Computed values

We ran GGA-PBE on the Ni3Pt (100) surface (C2/m) (4.2 Å slab) and found that its E_surf is 1.78 J m⁻².
We ran RPBE on the (110) surface of FeTi2S4 (C2/m) (9.5 Å film) (remark: doubtful: it includes the strain energy of another functional's geometry) and found that its E_surf is 0.63 J m⁻².
We ran MACE-MPA-0 (machine-learned potential) on the Hf5N6Zr (100) surface (C2/m) (13.5 Å slab) and found that its E_surf is 1.41 J m⁻².
When the D022 Pd3Ta (100) surface (I4/mmm) (7.9 Å slab) is calculated with EAM (force field), the E_surf is 1.63 J m⁻².
We ran Stillinger-Weber (force field) on the CdHg2Te3 (010) surface (Imm2) (6.9 Å slab) and found that its E_surf is 0.42 J m⁻².
We ran GGA-PBEsol on the ordered Ga0.5Al0.5Sb0.5As0.5 (11-20) surface (R3m) (4.2 Å slab) and found that its E_surf is 0.53 J m⁻².
We ran PET-MAD-S 1.6 (machine-learned potential) on the CNTaTi (11-20) surface (R3m) (7.7 Å slab) and found that its E_surf is 3.36 J m⁻².
We ran LDA on the C54-titanium disilicide (001) surface (6.3 Å slab) and found that its E_surf is 2.25 J m⁻².